Simulation summary

Within ωB97M-V without VV10//ωB97X-D3(BJ), gaseous RuF2(CO)2 (name: dicarbonyldifluororuthenium) (remark: a ground state's spin is unsure) is found to have a dipole moment μ of 0.85 D.

gaseous RuH(OSi(OSiH3)3)(chd)(CO)2 (chd: 1,3-cyclohexadiene) was studied in ωB97X-D3(BJ), where its μ equals 6.16 D.

gaseous HfCp2F2 (name: bis(cyclopentadienyl)difluorohafnium) was studied in ωB97M-V without VV10//ωB97X-D3(BJ), where its dipole moment μ equals 3.33 D.

Within scalar-relativistic r²SCAN, an isolated pair of neutral Xe and Cs atoms (lowest electronic state found, positive if the Cs end is positive) is found to have a dipole moment at R = 3.75 Å of -1.82 D and a dipole moment at R = 4 Å of -1.65 D.

gaseous HfF3(NH3) (name: amminetrifluorohafnium) was studied in ωB97M-V without VV10//ωB97X-D3(BJ), where its dipole moment μ equals 5.64 D.

gaseous Hf(NHSi(NH2)3)(MeCp)2(CH3) was studied in ωB97X-D3(BJ), where its μ equals 1.43 D.

gaseous quintet MoH2Cp(CO)(NO) was studied in ωB97X-D3(BJ) (remark: a species has a lower, rearranged form; a species is a high-lying quintet, not what would really form), where its μ equals 5.03 D.

Within ωB97M-V without VV10//ωB97X-D3(BJ), gaseous SiMe(OMe)2 (name: dimethoxo(methyl)silicon) is found to have a dipole moment μ of 1.44 D.

Within PBE0-D3(BJ), gaseous AlBrI2 is found to have a molecular dipole moment of 0.34 D, a highest occupied molecular orbital (HOMO) level of -7.90 eV, a calculated HOMO–LUMO separation of 6.03 eV, a zero-point energy of 8.3 kJ/mol and a standard absolute entropy, 298 K of 368 J/(mol K).

Within rev-vdW-DF2, gaseous Ga(dmae)2Cl (from the crystal with space group Pna21, 4 formula units per primitive cell, an ordered model of a disordered crystal) is found to have a μ of 2.59 D, a lowest harmonic frequency of 46 cm⁻¹, a mean r(Ga–Cl) of 2.238 angstrom, a mean r(Ga–O) of 1.865 angstrom and a mean r(Ga–N) of 2.183 angstrom.

Within scalar-relativistic r²SCAN, an isolated pair of neutral Ga and Ta atoms (lowest electronic state found, positive if the Ta end is positive) is found to have a dipole moment at R = 0.35 Å of -0.45 D, a dipole moment at R = 0.4 Å of 1.63 D, a dipole moment at R = 0.45 Å of 3.00 D, a dipole moment at R = 0.5 Å of 3.38 D, a dipole moment at R = 0.6 Å of 5.80 D and a dipole moment at R = 0.7 Å of 3.69 D.

Within ωB97M-V without VV10//ωB97X-D3(BJ), gaseous RuF3(OH) (name: trifluoro(hydroxo)ruthenium) (remark: a ground state's spin is unsure) is found to have a dipole moment μ of 2.33 D.

gaseous MoCl5(NHMe) (name: pentachloro(methylamido)molybdenum) was studied in ωB97M-V without VV10//ωB97X-D3(BJ), where its dipole moment μ equals 4.64 D.

an isolated pair of neutral As and Br atoms (lowest electronic state found, positive if the Br end is positive) was studied in scalar-relativistic r²SCAN, where its dipole moment at R = 1.2 Å equals 2.14 D, its dipole moment at R = 1.3 Å equals 2.16 D, its dipole moment at R = 1.4 Å equals 2.12 D, its dipole moment at R = 1.5 Å equals 2.00 D, its dipole moment at R = 1.6 Å equals 1.80 D and its dipole moment at R = 1.8 Å equals 1.19 D.

Within scalar-relativistic r²SCAN, a free pair of neutral titanium and cobalt atoms (positive sign corresponds to δ+ on Co, lowest electronic state obtained) is found to have a dipole moment at R = 0.2 Å of 1.59 D, a dipole moment at R = 0.25 Å of 1.49 D, a dipole moment at R = 0.3 Å of 0.92 D, a dipole moment at R = 0.35 Å of 0.53 D, a dipole moment at R = 0.4 Å of -0.75 D and a dipole moment at R = 0.45 Å of -1.62 D.

Within PBE0-D3(BJ), gaseous Al(CH3CH(CH2)CH3)2(acac) (acac: acetylacetonate) is found to have a molecular dipole moment of 4.41 D, a highest occupied molecular orbital (HOMO) level of -6.31 eV, a calculated HOMO–LUMO separation of 4.36 eV, a zero-point energy of 935.6 kJ/mol and a standard absolute entropy, 298 K of 612 J/(mol K).

Within rev-vdW-DF2, gaseous Zn(C11H22N2PS2)2 (C11H22N2PS2 has SMILES CC(C)P([S-])(=NC(=S)N1CCCC1)C(C)C) (from the crystal with space group P21/c, 4 formula units per primitive cell, an ordered model of a disordered crystal) is found to have a μ of 1.30 D and a mean r(Zn–S) of 2.337 angstrom.

an isolated pair of neutral B and Mg atoms (lowest electronic state found, positive if the Mg end is positive) was studied in scalar-relativistic r²SCAN, where its dipole moment at R = 0.3 Å equals -1.01 D, its dipole moment at R = 0.35 Å equals -0.79 D, its dipole moment at R = 0.4 Å equals -0.45 D, its dipole moment at R = 0.45 Å equals -0.10 D, its dipole moment at R = 0.5 Å equals 0.18 D and its dipole moment at R = 0.6 Å equals 0.49 D.

Within rev-vdW-DF2, gaseous Ru(C9H12)(C6H10)(CO) (C9H12 has SMILES C1=CC2CC=CC(C1)C2, C6H10 has SMILES C=C(C)C(=C)C) (from the crystal with space group P-1, 2 formula units per primitive cell) is found to have a μ of 2.97 D and a mean r(Ru–C) of 2.186 angstrom.

a free pair of neutral magnesium and germanium atoms (positive sign corresponds to δ+ on Ge, lowest electronic state obtained) was studied in scalar-relativistic r²SCAN, where its dipole moment at R = 0.5 Å equals 1.34 D, its dipole moment at R = 0.6 Å equals 0.65 D, its dipole moment at R = 0.7 Å equals -2.81 D, its dipole moment at R = 0.8 Å equals -3.02 D, its dipole moment at R = 0.9 Å equals -0.84 D and its dipole moment at R = 1 Å equals -1.05 D.

a free pair of neutral titanium and tellurium atoms (positive sign corresponds to δ+ on Te, lowest electronic state obtained) was studied in scalar-relativistic r²SCAN, where its dipole moment at R = 2 Å equals -4.45 D and its dipole moment at R = 2.2 Å equals -5.12 D.

gaseous SnCl3(OtBu) was studied in PBE0-D3(BJ), where its μ equals 2.66 D, its energy of the highest-lying occupied molecular orbital equals -8.51 eV, its calculated ε<sub>LUMO</sub> − ε<sub>HOMO</sub> equals 5.91 eV, its ZPE equals 339.5 kJ/mol, its S⦵(298 K) equals 486 J/(mol K) and its strongest IR band position (harmonic) equals 966 cm⁻¹.

Within ωB97X-D3(BJ), gaseous Rh(C2H4)2(HCOO) is found to have a μ of 1.79 D.

Within scalar-relativistic r²SCAN, an isolated pair of neutral Y and Te atoms (lowest electronic state found, positive if the Te end is positive) is found to have a dipole moment at R = 2.4 Å of -5.79 D.

gaseous CuC6H18NSi2, the monomer of Cu4(hmds)4 (from the crystal with space group P2/c, 2 formula units per primitive cell) was studied in rev-vdW-DF2, where its μ equals 2.25 D.

Within scalar-relativistic r²SCAN, a free pair of neutral krypton and osmium atoms (positive sign corresponds to δ+ on Os, lowest electronic state obtained) is found to have a dipole moment at R = 0.35 Å of -2.49 D, a dipole moment at R = 0.4 Å of -1.46 D, a dipole moment at R = 0.45 Å of -1.01 D, a dipole moment at R = 0.5 Å of -3.04 D, a dipole moment at R = 0.6 Å of -2.37 D and a dipole moment at R = 0.7 Å of -1.91 D.

Within PBE0-D3(BJ), gaseous Ta(SiMe3)F4 is found to have a μ of 2.08 D, an energy of the highest-lying occupied molecular orbital of -7.52 eV, a calculated ε<sub>LUMO</sub> − ε<sub>HOMO</sub> of 5.46 eV, a ZPE of 315.5 kJ/mol, a S⦵(298 K) of 509 J/(mol K) and a strongest IR band position (harmonic) of 864 cm⁻¹.

gaseous SiF4(NH3) was studied in PBE0-D3(BJ), where its μ equals 6.04 D, its energy of the highest-lying occupied molecular orbital equals -10.35 eV, its calculated ε<sub>LUMO</sub> − ε<sub>HOMO</sub> equals 9.42 eV, its ZPE equals 137.0 kJ/mol, its S⦵(298 K) equals 340 J/(mol K) and its strongest IR band position (harmonic) equals 956 cm⁻¹.

gaseous B(nPr)3 was studied in PBE0-D3(BJ), where its μ equals 0.30 D, its energy of the highest-lying occupied molecular orbital equals -7.77 eV, its calculated ε<sub>LUMO</sub> − ε<sub>HOMO</sub> equals 7.46 eV, its ZPE equals 749.5 kJ/mol, its S⦵(298 K) equals 485 J/(mol K) and its strongest IR band position (harmonic) equals 3109 cm⁻¹.

an isolated pair of neutral Cl and Kr atoms (lowest electronic state found, positive if the Kr end is positive) was studied in scalar-relativistic r²SCAN, where its dipole moment at R = 1.1 Å equals 0.12 D, its dipole moment at R = 1.2 Å equals 0.31 D, its dipole moment at R = 1.3 Å equals 0.49 D, its dipole moment at R = 1.4 Å equals 0.67 D, its dipole moment at R = 1.5 Å equals -1.18 D and its dipole moment at R = 1.6 Å equals -0.24 D.

gaseous Hf(NMe2) (name: (dimethylamido)hafnium) was studied in ωB97M-V without VV10//ωB97X-D3(BJ), where its dipole moment μ equals 1.05 D.

a free pair of neutral lutetium and osmium atoms (positive sign corresponds to δ+ on Os, lowest electronic state obtained) was studied in scalar-relativistic r²SCAN, where its dipole moment at R = 1 Å equals -3.34 D, its dipole moment at R = 1.1 Å equals -3.55 D, its dipole moment at R = 1.2 Å equals -3.70 D, its dipole moment at R = 1.3 Å equals -3.70 D, its dipole moment at R = 1.4 Å equals -3.52 D and its dipole moment at R = 1.5 Å equals -3.34 D.